Calculated properties

MnP-type PdSi (Pnma), (010) surface, 3.5 Å film / DFT-PBE / vacuum work function: 4.54 eV
Cd2Zn2S3Se (Pm), neutral Se interstitial, 32-atom cell / DFT-PBEsol / calculated largest energy gap near the Fermi level: 0.958 eV / calculated energy gap between occupied and unoccupied states: 0.958 eV